{"compound": "Cu3Au-type Ir3Nb(111) surface", "system": "9.1 Å film", "method": "RPBE", "E_vac − EF [eV]": 5.04}
{"compound": "NbTaC", "space_group": "P3m1", "system": "neutral carbon vacancy, 27-atom cell", "method": "DFT (PBE)", "N(E) within ~0.4 eV of EF [states/eV per atom]": 0.554}